Computed values

Ga3Cr6CN2 (space group P6_322) by PBEsol+DMFT at 600 K with a fixed double counting → magnetic-ion share of the DMFT DOS at the gap edge where that share is smaller (0 if gapless or if a wide band sets the gap) 0.00 %
Mg3MnO4 (space group Pm-3m), double counting: following, bands: pbesol, kelvin: 600 by PBEsol+DMFT at 600 K → magnetic-ion share of the DMFT DOS at the gap edge where that share is smaller (0 if gapless or if a wide band sets the gap) 0.00 %